{"formula": "monoclinic HfPtS₄", "sg": "P2/m, #10", "case": "+0.8% [001] uniaxial strain", "xc": "HSE06@PBE", "calculated smallest direct gap [eV]": 1.827}